First-principles data

| formula | symmetry | functional | result |
|---|---|---|---|
| triclinic C18H18N2O2 | No. 2 | r2SCAN+rVV10 | N 2p orbital occupancy per atom 3.9; occupied N 2p band centre relative to the VBM -5.12 eV |
| monoclinic Cd(BF4)I | No. 12 | r2SCAN+rVV10 | formation energy per atom -2.43 eV per atom |